| crystal | system | functional | remark | (+2/+1) charge transition level above the VBM of 4H-SiC [eV] | (+1/0) charge transition level above the VBM of 4H-SiC [eV] |
|---|---|---|---|---|---|
| interstitial C near the interface between nitrided SiO2 and the polar faces of 4H-SiC | 0.6 Å into the amorphous SiO2 from interface 2, the C face, (000-1), of 4H-SiC against nitrided SiO2, bonded to 1 C + 1 O at charge +2, bonded to 1 C + 1 O + 1 Si at charge -2 | HISS | one site in one model; a metastable level in HSE06; includes a wider rearrangement of the stack; the same calculation in HSE06 missed its lab check | 0.97 | 0.06 |